First-principles data

Formula & Symmetry & System & Functional & Remark & Result \\
\hline
organosilicate glass (SiCOH) with two methyl groups to three Si (modelled as Si27C18O45H54) & - & reaction Si-CH3 + NH3 → Si-NH2 + CH4 of one molecule with one Si-CH3 bond, lowest found in a search over such bonds & PBE0-D3(BJ) on r²SCAN+rVV10 geometries & the same calculation in r2SCAN+rVV10 missed its lab check on reaction energies; the glass is a bond-switching model & E_products − E_reactants (free molecule and empty glass as reactants, byproduct removed to the gas phase) -0.75 eV \\
gas-phase reaction SiClI3 → SiClI2 + I & - & - & a collision-limit estimate on ωB97M(2)//PBE0-D3(BJ) with Lindemann falloff & not checked against measurements & log10(k_max / s⁻¹) at 300 °C in 100 Pa N2, with k_max an upper bound on the rate constant -10.3 \\
amorphous InGaZnO4 & - & H atom (neighbours Ga at 1.62 Å (which has 3 O), Ga at 1.88 Å (3 O); nearest O at 2.63 and 2.64 Å; H at 2.26 Å) at an O vacancy holding two H (charge 0; as two H on metals; the missing O was bonded to 2 Ga and 1 Zn; nearest metals Ga at 1.7 Å, Ga at 1.9 Å, Zn at 2.0 Å, Zn at 3.8 Å and In at 3.9 Å) & LAK on r²SCAN geometries & such values missed their lab check, which had only other elements; a learned potential made the glass & ²H quadrupole coupling constant C_Q 0.075 MHz; quadrupolar asymmetry parameter η_Q 0.24 \\
amorphous indium-gallium oxide (1:1 In:Ga) & - & In atom (neighbours O at 2.09, 2.10, 2.13 and 2.29 Å; nearest metal Ga at 3.10 Å; 1.94 Å from the defect) with the most spin in its sphere at an O vacancy (charge +1; the missing O was bonded to 1 In and 2 Ga; nearest metals Ga at 1.7 Å, In at 1.9 Å, Ga at 2.5 Å, Ga at 3.3 Å and In at 3.4 Å) & HSE06 on r²SCAN geometries & not checked against measurements; a learned potential made the glass; this method's Ga and In couplings were 30 to 70% too small in two measured radicals; the isotropic part lacks core polarization; this form is never the stable one in HSE06 & isotropic ¹¹⁵In HFCC 2184 MHz; principal hyperfine parameter A_ii of ¹¹⁵In (smallest in magnitude) 2092 MHz; ¹¹⁵In hyperfine interaction along the principal axis of second-strongest coupling 2093 MHz; strongest principal hyperfine coupling to the indium-115 nucleus 2369 MHz \\
α-cristobalite SiO2 (101) with silanol number α_OH = 4.9 nm⁻² (single silanols) & - & O atom (in a molecule with no bond to the surface; bonded to 2 H; accepting 2 H bonds from O, donating an H bond to O) of intact adsorbed H2O, coverage 0.61 per nm² & r²SCAN+rVV10 & - & minimum O–H bond length 0.96 angstrom; largest bond length d(O–H) 0.98 angstrom; minimum H-to-acceptor distance in H-bonds accepted from oxygen donors 1.80 angstrom; d(H···O) of the donated H-bond 1.80 angstrom; z − z(top heavy atom of the adsorbate-free surface) 1.0 angstrom \\
clean TiN(100) & - & reaction RuCp2 → C10H9Ru* + H* (by C-H scission, on the surface's metal atoms; RuCp2 = bis(cyclopentadienyl)ruthenium) at a full inhibitor layer of butylphosphonic acid (bound by BuPO3H2 → PC4H10O3* + ½ H2; 5.6 per nm²), 1.78 nm² cell, gas at 10 Pa & transition-state theory on optB88-vdW//r²SCAN+rVV10 & not checked against measurements; a surface atom is drawn up, over an unknown barrier; from a constrained structure, not a true saddle; its electronic state is in doubt; the final products' energy is unknown; with estimated vibrations & log10 of the net turnover frequency in s⁻¹ at 150 °C, neglecting competing reactions -121.8; log10 of the net turnover frequency in s⁻¹ at 250 °C, neglecting competing reactions -98.4; log10 of the net turnover frequency in s⁻¹ at 350 °C, neglecting competing reactions -82.5 \\
CH3C(CH2)CH3 on Al-terminated θ-CuAl2(001) & - & - & optB88-vdW//rev-vdW-DF2 & the same calculation in rev-vdW-DF2 missed its lab check on binding energies & harmonic free energy of adsorption at 10 Pa and 200 °C 0.26 eV; harmonic free energy of adsorption at 10 Pa and 300 °C 0.53 eV; harmonic free energy of adsorption at 10 Pa and 400 °C 0.80 eV \\
missing O atom near the interface of amorphous SiO2 with amorphous InGaZnO4 & - & 6.3 Å into the amorphous InGaZnO4 from interface 2, total charge +1, reaction: H in the O vacancy → the vacancy + H on a nearby anion & DFT (r2SCAN) & one path at one site in one model; not checked against measurements & E_a (forward) 1.39 eV; E_a,rev 0.72 eV; reaction energy, ΔE 0.67 eV \\
InSb & F-43m & S on Sb's site at the intrinsic stacking fault on (111), charge +1 & HSE06 on r²SCAN geometries (VASP) & not checked against measurements; the reference site may not be converged; uncertain by about 0.005 eV from the potential step across the fault & dopant segregation energy at the site closest to the fault plane, taken from the side of the polar fault with the lower dopant energy, negative values meaning segregation is favored -0.018 eV \\
an extra Cs atom in amorphous Si3N4 & - & charge +1, Fermi level at mid-gap, mean over cells' lowest sites & DD-PBE0 on r²SCAN geometries & not checked against measurements; a learned potential made the glass; the guest binds to a flaw of the glass in some cells; the glass settled further in some cells & solution energy (atomic Cs reference) 0.47 eV \\
hydroxylated monoclinic HfO2(-111) with 2.3 terminal and 2.3 bridging OH/nm² & - & reaction O-H* + Hf(MeCp)2Me(OMe) → O-Hf(MeCp)2(OMe)* + CH4 (first ligand exchange), 1.31 nm² cell & RPBE//r²SCAN+rVV10 & not checked against measurements & energy of adsorption before reaction, with negative values for bound states 1.45 eV; reaction energy at the most stable site found, from separated reactants to separated products -1.04 eV \\
aqueous conversion of [In(NH3)2(OH)(H2O)3]²⁺ (distorted octahedral, singlet) to [In(NH3)2(OH)(H2O)4]²⁺ (pentagonal bipyramidal, singlet) & - & balanced by liquid water & r²SCAN-D4/SMD//B3LYP-D4 with no outer waters & not checked against measurements & ΔG°(25 °C) 20.0 kJ mol⁻¹ \\
Ti at the coincidence interface of Cu(111) with Ta-terminated WC-type TaN(0001) & - & one solute atom per 0.66 nm², matched at 4:3 surface cells, rotated by 30°, TaN strained by -0.6% and -0.6% & DFT (r2SCAN) & not checked against measurements; an idealized interface, with no sites tried inside the TaN; the host has moments that may be an artifact; the conductor would break within itself first & free-surface segregation energy in copper, solute on the Cu fracture surface, referenced to a bulk substitutional site (negative if bound) -0.05 eV \\
O interstitial in amorphous In-Ga-O (In:Ga = 1:2) & - & at a site where it rests at charge 0 as a peroxide ion, with O bonded to Ga at 1.88 Å, Ga at 2.12 Å, and O bonded to Ga at 2.00 Å, Ga at 2.01 Å & hybrid DFT (HSE06) & a learned potential made the glass; not checked against measurements, and a related check on crystals missed; the RPA puts such levels lower in energy; one site in one model; includes a lasting rearrangement of the glass & (0/2-) transition level below the conduction band 1.51 eV \\
atomic Br adlayer on Si-terminated C49-TiSi2(021) (a < c < b) & - & 1.36 nm² cell & rev-vdW-DF2 & at best metastable in rev-vdW-DF2; may be far too high, as forms that rebuild the surface were set aside & WF at 11.1 per nm² 5.46 eV; mean atoms-in-molecules (Bader) net charge per adsorbate at 11.1 per square nanometre -0.51 e \\
C2H2* → 2 CH* on Ru(10-15) & - & - & harmonic transition-state theory on RPBE//rev-vdW-DF2 & - & log10(k_f/s⁻¹) at 200 °C 2.1; log10(k_f/s⁻¹) at 300 °C 4.0; log10(k_f/s⁻¹) at 400 °C 5.4; log10 of the reverse reaction rate per site in s⁻¹ at unit coverages and 300 °C 0.7; log10 of the probability of reaction per surface impingement from the gas at 300 °C 0.0 \\
interstitial F in a non-crystalline In-Ga-Zn mixed oxide (In:Ga:Zn = 4:1:1 by moles of metal) & - & at a site where it rests at charge -1 as a fluoride ion, with F bonded to In at 2.11 Å, In at 2.18 Å, Fermi level at the conduction band minimum, against ½F2 & DFT (r2SCAN) & a learned potential made the glass; not checked against measurements; one site in one model & defect formation energy, q = -1 -3.22 eV \\
gas-phase dissociative electron attachment e⁻ + AlMe3(py) → AlMe3⁻ + pyridine & - & py: pyridine & ωB97M-V//ωB97X-D3(BJ) & not checked against measurements & thermochemical onset at 0 K 1.27 eV \\
(001)-oriented polar orthorhombic Hf0.5Zr0.5O2 (space group Pca2_1) between short-circuited titanium-terminated TiN(111) electrodes & - & 8 cation planes thick, ordered alloy, rock-salt TiN strained to fit the film, abrupt single-domain model, polarization counted from cubic fluorite, with 1/2 O added for each outermost cation at its top interface, polarized away from the top interface & PBEsol on r²SCAN+rVV10 geometries & not checked against measurements; the film became distorted at an interface; the reference film became distorted at an interface & n-type Schottky barrier shift at the top interface with respect to the stoichiometric case -0.14 eV \\
missing O atom near the interface of amorphous HfO2 with amorphous InGa3Zn2O8 & - & 1.7 Å into the amorphous InGa3Zn2O8 from interface 2, at a site bonded to 2 Ga + 1 In + 1 Zn & hybrid DFT (HSE06) & one site in one model; this method missed its lab check & one third of the trace of the 115In hyperfine tensor A, atom with the most spin, charge state +1 5812.4 MHz \\
decomposition of adsorbed Mo(CO)6 to adsorbed Mo(CO)5 and adsorbed CO on the Mo(111) surface & - & - & harmonic transition-state theory on RPBE//rev-vdW-DF2 & - & log10(k_f/s⁻¹) at 200 °C 12.7; log10(k_f/s⁻¹) at 300 °C 12.7; log10(k_f/s⁻¹) at 400 °C 12.7; log10 of the reverse reaction rate per site in s⁻¹ at unit coverages and 300 °C 6.5; log10 of the probability of reaction per surface impingement from the gas at 300 °C 0.0 \\
gas-phase reaction SiF3(NEt2) → SiF3(NHEt) + C2H4 & - & - & ωB97M-V//PBE0-D3(BJ) & not checked against measurements & ΔH‡ (298 K), one step 309.9 kJ mol⁻¹; Gibbs free energy of activation at 298 K and 1 bar (one step) 310 kJ mol⁻¹; Gibbs free energy of activation at 500 K and 1 bar (one step) 309 kJ mol⁻¹; Gibbs free energy of activation at 700 K and 1 bar (one step) 308 kJ mol⁻¹ \\
diamond cubic Si & - & vanadium in an interstitial position, charge 0, spin 5/2, about Td symmetry, nucleus: Si with 4 Si at 2.31 to 2.41 Å and 1 V at 2.49 Å, 2.49 Å from the atom with the most spin, mean of 4 alike & PBEsol on HSE06 geometries & the ground state is unsure; the isotropic part lacks core polarization & isotropic part of the ²⁹Si hyperfine tensor 1.84 MHz; ²⁹Si anisotropic HFCC A_aniso (A∥ = A_iso + 2A_aniso) 1.10 MHz \\
(433) twin/matrix interface in β-Sn & - & - & DFT-PBEsol & not checked against measurements; a lower structure may exist; the work of separation may be too high; may not be converged; the cut leaves faces that lie above the crystal's plain ones; may depend on the cell's size; the boundary is a wide layer & work of separation, W_sep 0.96 J/m^2 \\
β-N4Si3 & - & O_N, 2c (on the threefold axis) N site, charge +1, no free-carrier scattering, 1e20 defects/cm³, averaged over directions & PBEsol (partly with r²SCAN force constants) + T-matrix and Boltzmann transport & the same calculation in r2SCAN missed its lab check on dopants that give free carriers; this method makes the pure crystal's conductivity far too high & κ_lat at 300 K with the defects modeled as pure mass disorder 162 W/m-K \\
aqueous cleavage of the Ti-N bond of Ti(OH)3-NHTi(OH)3 (a cluster model of the oxidised surface of a nitride of Ti) by NH2OH (by its O) & - & 3 further explicit waters, etchant at 1 mol/L, a path on which the metal first binds the new group & r²SCAN-D4/SMD//B3LYP-D4 & this method missed its lab check; the change with temperature is unreliable; rough, as its top isn't a saddle; the metal has fewer neighbors than in many solids, so may react far more easily than its film; the metal may hold too few waters; ωB97M-V's barriers on metals are below measured ones; forms with a further bridge, which can be much lower, were left out & decadic logarithm of the Eyring–Polanyi rate per bond in s⁻¹ at 80 °C with etchant at 1 mol dm⁻³ 8.2 \\
Al3Zr & I4/mmm & Si on Al's site, the 4c Al site, D023 structure & r²SCAN + defect scattering theory & not checked against measurements & isotropic average of the dilute-limit defect resistivity per at.% 1.68 μΩ cm per at.%; residual resistivity increase per at.% of defects along [100], dilute limit 1.01 μΩ cm per at.%; dilute-limit defect resistivity per at.% for current along c 3.02 μΩ cm per at.% \\
gaseous SnH3Me⁺ & - & doublet, cation of: trihydrido(methyl)tin & ωB97X-D3(BJ) & - & Sn–H interatomic distance (central atom to ligand) 1.680 angstrom; Sn–C distance 2.517 angstrom; θ(C–Sn–H) 96 degrees; angle subtended at Sn by two H atoms 119 degrees \\
monolayer SnSe in the SnS structure & - & at -1% biaxial strain, uniform polarization reversal at fixed lattice, s is the path length over all atoms & r²SCAN+rVV10 & not checked against measurements & energy at a distance of 0.09 Å along the path minus the initial energy 6.6 meV per 4-atom cell; energy at a distance of 0.17 Å along the path minus the initial energy 23.0 meV per 4-atom cell; energy at a distance of 0.27 Å along the path minus the initial energy 44.4 meV per 4-atom cell; energy at a distance of 0.37 Å along the path minus the initial energy 51.6 meV per 4-atom cell; energy at a distance of 0.45 Å along the path minus the initial energy 51.0 meV per 4-atom cell \\
clean Cu(111) & - & C atom (bonded to 3 F, and to Cu of the surface) of intact adsorbed CF3, coverage 1.14 per nm² & PBEsol ΔSCF on r²SCAN+rVV10 geometries & its lab check passed, but had no case like this & BE(C 1s) relative to the Fermi edge with single-line experimental calibration 289.04 eV \\
clean Si(001)-2×1, strained by −1.5% in its plane & - & neutral C atom on Si's site, 2.29 nm² cell & r²SCAN+rVV10 & - & mean length of the C atom's bonds to the host (in the top atomic layer) 1.84 Å; mean length of the C atom's bonds to the host (in the second atomic layer) 1.97 Å; mean length of the C atom's bonds to the host (in the third atomic layer (between the dimer rows)) 2.00 Å; mean length of the C atom's bonds to the host (in the third atomic layer (under a dimer row)) 1.95 Å; mean length of the C atom's bonds to the host (in the fourth atomic layer (between the dimer rows)) 2.01 Å; mean length of the C atom's bonds to the host (in the fourth atomic layer (under a dimer row)) 1.96 Å \\
the aqueous cleavage of the Si-O bond of SiF2-O in the ring SiF2O(SiH2O)4 (a cluster model of SiO2) by HF2⁻ & - & 3 further explicit waters, etchant at 1 mol/L, associative path & r²SCAN-D4/SMD//B3LYP-D4 & this method missed its lab check & free energy of the pre-reaction complex with respect to the isolated reactants at 25 °C 16.7 kJ mol⁻¹; ΔG of TS1 for Si-F bond formation at 25 °C with respect to the separate reactants 23.3 kJ mol⁻¹; relative Gibbs energy of intermediate 1 (adduct, 25 °C, separated reactants = 0) -6.5 kJ mol⁻¹; G(TS2) − G(separated reactants) for the Si–F bond-forming and H-transfer step at 25 °C 13.6 kJ mol⁻¹; free energy of intermediate 2 (an adduct) with respect to the isolated reactants at 25 °C -14.9 kJ mol⁻¹; G_rel of the 3rd intermediate (adduct, T = 25 °C, zero at isolated reactants) -19.6 kJ mol⁻¹ \\